DFT results

1. Sc₃MnO₆ in Cmc2₁, No. 36: PBE+U volume 11.3 Å³/atom
2. VMoSi₂ in Pmmm, No. 47: SCAN formation energy -0.18 eV/atom
3. Fe₂PtCo in I4/mmm, No. 139, at the lattice parameters of Fe₂PtPd: DFT-PBEsol mean distance to the nearest neighbour 2.648 Å, mean distance from the Co site to its 12 nearest neighbours 2.659 Å
4. Ca₄SnBi in P4mm, No. 99: DFT-PBE lowest optical phonon at the zone centre (negative if imaginary) 55.40 cm⁻¹
5. Ta₃NbC₄ in C2/m, No. 12, +0.8% axial strain in the [010] direction: WC calculated band gap 0.00 eV
6. Rb₂ZnPtCl₆ in P3̄m1, No. 164: SevenNet-l3i5 (machine-learned potential) (remark: without LO-TO splitting) highest zone-center phonon frequency 264 cm-1
7. ZrPtS2Se2 in Pm: optB86b-vdW hole mass (harmonic mean over directions) 0.580 m_e
8. AlB2N3 in Cmc21, at 12 GPa: DFT-PBE mean electron effective mass 0.87 m_e